## rhombohedral MoB₂
optB88-vdW//rev-vdW-DF2 results
remark: not checked against measurements
heat of formation at 298 K from harmonic phonons: -0.414 eV per atom

## orthorhombic IrSi
r2SCAN+rVV10//rev-vdW-DF2 results
remark: has imaginary modes
heat of formation at 298 K from harmonic phonons: -0.722 eV per atom

## intermetallic Sc₂Al (P6₃/mmc)
RPBE//rev-vdW-DF2 results
heat of formation at 298 K from harmonic phonons: -0.346 eV per atom

## tantalum bromide (Ta₃Br₇) (Cmce)
RPBE//rev-vdW-DF2 results
remark: not checked against measurements
harmonic formation enthalpy at 298 K relative to solid Ta and gaseous Br₂ at 1 bar: -0.826 eV per atom